DFT results

Within AM05, In4Al3As2Sb5 (R3m) (remark: doubtful: it includes the strain energy of another functional's geometry) is found to have a formation energy per atom of -0.11 eV atom⁻¹.

Within DFT (PBEsol), NaGaAsH (P3m1) is found to have a formation energy per atom of -0.32 eV atom⁻¹.

ordered In2.5Ga0.5PBi2 (C2) was studied in rVV10 (remark: doubtful: it includes the strain energy of another functional's geometry), where its formation energy per atom equals 0.02 eV atom⁻¹.

Ag2TeI6 (R-3) was studied in rVV10, where its formation energy per atom equals -0.51 eV atom⁻¹.

TiNi3Pt (Cm) was studied in r2SCAN meta-GGA, where its formation energy per atom equals -0.41 eV atom⁻¹.

ordered Cd0.125Hg0.5Zn0.375Te (R3m) was studied in DFT-LDA (remark: doubtful: it includes the strain energy of another functional's geometry), where its formation energy per atom equals -0.25 eV atom⁻¹.

Within revTPSS, NaRhO2 (R3m) is found to have a formation energy per atom of -1.09 eV atom⁻¹.

ordered Cs2AuSb0.5P0.5 (Amm2) was studied in PBEsol+D3(BJ), where its formation energy per atom equals -0.48 eV atom⁻¹.

Y2IrIn (P4/mmm) was studied in BLYP (remark: doubtful: it includes the strain energy of another functional's geometry), where its formation energy per atom equals -0.74 eV atom⁻¹.

defect chalcopyrite CdAl2Te4 (I-4) was studied in PET-OMat-S (machine-learned potential), where its formation energy per atom equals -0.48 eV atom⁻¹.

Zr3Cu4Ge2 (P-62m) was studied in DFT-LDA, where its formation energy per atom equals -0.54 eV atom⁻¹.

Zn2ZrO4 (Imma) was studied in r²SCAN+D3(BJ), where its formation energy per atom equals -2.45 eV atom⁻¹.

Within r²SCAN+SOC, Li2ZnSnS3Se (P1) (remark: doubtful: it includes the strain energy of another functional's geometry) is found to have a formation energy per atom of -1.04 eV atom⁻¹.

ordered Hf0.5Ti0.5Li (P4mm) was studied in r2SCAN meta-GGA, where its formation energy per atom equals 0.14 eV atom⁻¹.

HfThSi2O8 (I-4m2) was studied in r2SCAN meta-GGA, where its formation energy per atom equals -3.53 eV atom⁻¹.

As measured, MgH2 (P42/mnm) has a formation enthalpy of -75.3 kJ/mol (298.15 K). Within DFT (PBEsol), γ-MgH2 (Pbcn) (started as Pbcn) is found to have a formation energy per atom of -0.21 eV atom⁻¹.